Computed values

At the r²SCAN level, WAl4 (space group Im-3m) shows a ΔEf of 0.0 eV/atom. At the r²SCAN+rVV10 level, La4In4TeI (space group P-6m2) shows a ΔEf of -1.0 eV/atom. According to r²SCAN, Heusler Rh2MnSn has a ΔEf of -0.6 eV/atom. At the r²SCAN+rVV10 level, Zr2PCl2 (space group P-3m1) shows a ΔEf of -1.8 eV/atom. According to r²SCAN, SrZnInP2 (space group R-3m) has a ΔEf of -0.8 eV/atom. At the optB86b-vdW level, SrHF (space group P-62m) shows a ΔEf of -2.3 eV/atom. As measured, ZnGeAs2 (I-42d) has a formation enthalpy of -73.2 kJ/mol. At the r²SCAN level, chalcopyrite ZnGeAs2 shows a ΔEf of -0.2 eV/atom. According to r²SCAN, AgAlTi2S6 (space group P-31m) has a ΔEf of -1.2 eV/atom. According to r²SCAN, CsNbPt (space group P4/nmm) has a ΔEf of 0.0 eV/atom. According to optB86b-vdW, TlInBr2 (space group Pmmn) has a ΔEf of -0.8 eV/atom. According to r²SCAN+rVV10, LiBCl4 (space group I-4) has a ΔEf of -1.5 eV/atom. According to r²SCAN, Ca3BC2 (space group P4/mmm) has a ΔEf of -0.1 eV/atom. At the r²SCAN level, TaSbO4 (space group P-1) shows a ΔEf of -2.4 eV/atom. According to r²SCAN+rVV10, PdAsP (space group C2) has a ΔEf of -0.4 eV/atom. According to HSE06+D3, Cu3Ge4Te2I7 (space group P3m1) has a ΔEf of -0.2 eV/atom. According to r²SCAN, PtSbSe (space group P213) has a ΔEf of -0.5 eV/atom.